| formula | case | theory | remark | result |
|---|---|---|---|---|
| β-Si3N4(0001) with 6.0 Cl and 6.0 NH per nm² | reaction Cl* + BuSH → SBu* + HCl (BuSH = butanethiol), 1.50 nm² cell, gas at 10 Pa | transition-state theory on optB88-vdW//r2SCAN+rVV10 | not checked against measurements | Arrhenius activation energy for product desorption into the gas phase at 250 °C 0.18 eV; log10 of the first-order rate constant for desorption of the gaseous product in s⁻¹ at 250 °C 12.4 |
| amorphous Al2O3 with 7.2 OH per nm² | reaction OH* + CF3C2H4SH → C3H4F3S* + H2O, 1.11 nm² cell, gas at 10 Pa | transition-state theory on ωB97M-V//r2SCAN+rVV10 | not checked against measurements; one patch of a glass that a learned potential made; the slab has a lower form | Arrhenius activation energy for product desorption into the gas phase at 250 °C 0.80 eV; log10 of the first-order rate constant for desorption of the gaseous product in s⁻¹ at 250 °C 7.8 |
| a-SiO₂ with a surface OH coverage of 4.1 per nm² | reaction [C2H2N3]* + Ru(EtCp)2 → EtCp* + [C2H2N3]Ru(EtCp) (Ru(EtCp)2 = bis(ethylcyclopentadienyl)ruthenium) at a full inhibitor layer of 1,2,4-triazole (bound by triazole + OH* → C2H2N3* + H2O; 3.4 per nm²), 1.45 nm² slab cell, gas phase at 10 Pa | transition-state theory on ωB97M-V//r2SCAN+rVV10 | not checked against measurements; one patch of a glass that a learned potential made; the by-product is still bonded; the slab has a lower form; with estimated vibrations | Arrhenius activation energy for product desorption into the gas phase at 250 °C 1.23 eV; log10 of the first-order rate constant for desorption of the gaseous product in s⁻¹ at 250 °C 7.3 |
| clean TiN(100) | reaction [C2H5O]* + Mo(PhEt)2 → [C2H5O]Mo(PhEt)* + PhEt (Mo(PhEt)2 = bis(ethylbenzene)molybdenum) at a full inhibitor layer of ethanol (bound by EtOH → C2H5O* + ½ H2; 6.7 per nm²), less one molecule per cell,, 1.78 nm² slab cell, gas phase at 10 Pa | transition-state theory on optB88-vdW//r2SCAN+rVV10 | not checked against measurements; the separated products may be too high; with estimated vibrations | Arrhenius activation energy for product desorption into the gas phase at 250 °C 0.58 eV; log10 of the first-order rate constant for desorption of the gaseous product in s⁻¹ at 250 °C 10.5 |
| amorphous HfO2 with 6.7 OH per nm² | reaction O-H* + HfI4 → O-HfI3* + HI at a full inhibitor layer of (dimethylamino)trimethylsilane (bound by SiMe3(NMe2) + H* → SiC3H9* + C2H7N; 2.5 per nm²), less one molecule per cell,, 1.19 nm² cell, gas at 10 Pa | transition-state theory on optB88-vdW//r2SCAN+rVV10 | not checked against measurements; one patch of a glass that a learned potential made; the rate leaves out the wait in a deeper state, so may be far too fast; with estimated vibrations | Arrhenius activation energy for product desorption into the gas phase at 250 °C 0.50 eV; log10 of the first-order rate constant for desorption of the gaseous product in s⁻¹ at 250 °C 10.7 |
| hydroxylated m-ZrO₂(1̄11) with 4.5 bridging OH/nm² | reaction O-H* + MoO2Br2 → O-MoO2Br* + HBr, 1.33 nm² slab cell, gas phase at 10 Pa | transition-state theory on HSE06-D3(BJ)//r2SCAN+rVV10 | not checked against measurements; with estimated vibrations | Arrhenius activation energy for product desorption into the gas phase at 250 °C 0.48 eV; log10 of the first-order rate constant for desorption of the gaseous product in s⁻¹ at 250 °C 11.9 |
| a-Ta₂O₅ with a surface OH coverage of 4.7 per nm² | reaction O-H* + MoOF4 → O-MoOF3* + HF, 1.27 nm² slab cell, gas phase at 10 Pa | transition-state theory on HSE06-D3(BJ)//r2SCAN+rVV10 | not checked against measurements; one patch of a glass that a learned potential made; the slab has a lower form; with estimated vibrations | Arrhenius activation energy for product desorption into the gas phase at 250 °C 0.63 eV; log10 of the first-order rate constant for desorption of the gaseous product in s⁻¹ at 250 °C 11.3 |
| amorphous TiO2 with 4.1 OH per nm² | reaction OH* + EtOH → OEt* + H2O (EtOH = ethanol), 1.46 nm² cell, gas at 10 Pa | transition-state theory on r2SCAN+rVV10 | not checked against measurements; one patch of a glass that a learned potential made | Arrhenius activation energy for product desorption into the gas phase at 250 °C 0.66 eV; log10 of the pre-exponential of the product desorption step in s⁻¹ at 250 °C 16.0; log10 of the first-order rate constant for desorption of the gaseous product in s⁻¹ at 250 °C 9.7 |
| bare W(110) | reaction C6H6N* + H2O → aniline + OH* at a full inhibitor layer of aniline (bound by aniline → C6H6N* + ½ H2; 2.0 per nm²), 1.48 nm² cell, gas at 10 Pa | transition-state theory on optB88-vdW//r2SCAN+rVV10 | r2SCAN+rVV10 missed its lab check on layers' densities and losses | Arrhenius activation energy for product desorption into the gas phase at 250 °C 2.23 eV; log10 of the first-order rate constant for desorption of the gaseous product in s⁻¹ at 250 °C -1.4 |
| AlN(0001), with NH2 on three in four of the top Al atoms and NH3 on the rest | reaction N-H* + SiMe2(NMe2)2 → N-SiMe2(NMe2)* + HNMe2 (SiMe2(NMe2)2 = bis(dimethylamino)dimethylsilane), 1.00 nm² cell, gas at 10 Pa | transition-state theory on optB88-vdW//r2SCAN+rVV10 | not checked against measurements; includes a surface proton's move; the polar slab has an unscreened field | Arrhenius activation energy for product desorption into the gas phase at 250 °C 0.50 eV; log10 of the first-order rate constant for desorption of the gaseous product in s⁻¹ at 250 °C 11.0 |